DFT results

TiV2Ga [Ama2]
functional: DFT-r2SCAN
shear modulus of elasticity: 70.9 GPa
Young's modulus E: 179 GPa
Poisson ratio (ν): 0.26
mass density: 6.16 g/cm³
bulk modulus B: 125 GPa
elastic anisotropy index Aᵁ: 0.09